Computed values

HISS predicts that wurtzite GaN [P63mc] has a computed electronic band gap at the HISS level of 4.05 eV and a computed excess of the smallest direct bandgap over the fundamental bandgap at the HISS level of 0.00 eV. Experiment gives GaN (P63mc) a band gap of 3.44 eV (2H, direct).
HISS predicts that In4SnS4 [Pa-3] has a computed electronic band gap at the HISS level of 2.46 eV and a computed excess of the smallest direct bandgap over the fundamental bandgap at the HISS level of 0.00 eV.